1. SmAl4C3N (C2/m, no. 12): r²SCAN formation energy from the elements -0.61 eV per atom
2. Hf3Ti3C2N3 (P21/m): r²SCAN formation energy from the elements -1.50 eV per atom
3. TiO2 (Pbcn): r²SCAN formation energy from the elements -3.31 eV per atom; vs lab value: TiO2 (rutile, P42/mnm): formation enthalpy -944.75 kJ/mol (298.15 K, oxygen combustion calorimetry)
4. Ti6GaC5Sb (P3m1, no. 156): r²SCAN formation energy from the elements -0.84 eV per atom
5. CuZr8N8S5 (P3m1): r²SCAN formation energy from the elements -1.81 eV per atom
6. LiCuIn2S4 (I-4, no. 82): r2SCAN+rVV10 formation energy from the elements -0.87 eV per atom
7. CsRb5BaBi4Zr4O18 (P2/m, no. 10): r²SCAN formation energy from the elements -2.33 eV per atom
8. MgTaNbO6 (P-421m): r²SCAN formation energy from the elements -3.04 eV per atom
9. Mg3SnTe2I4 (R-3m, no. 166): r2SCAN+rVV10 formation energy from the elements -0.96 eV per atom
10. Na2Mg2NiGa4Al18Ti2O41 (Cm): r²SCAN formation energy from the elements -2.96 eV per atom
11. ScVGe (P-62m, no. 189), no spin: r²SCAN formation energy from the elements -0.57 eV per atom
12. NiGa2O4 (P4122): r2SCAN+U formation energy from the elements -1.95 eV per atom
13. Hf4N5 (I4/m, no. 87): r²SCAN formation energy from the elements -1.85 eV per atom
14. Al2Ge9 (Pmma): r²SCAN formation energy from the elements 0.08 eV per atom
15. Pb4Rh6O19 (I23, no. 197): r²SCAN formation energy from the elements -0.89 eV per atom
16. Na2SiO3 (Cc): r²SCAN formation energy from the elements -2.50 eV per atom; vs lab value: Na2SiO3 (Cmc21): formation enthalpy -363 kcal/mol (298 K)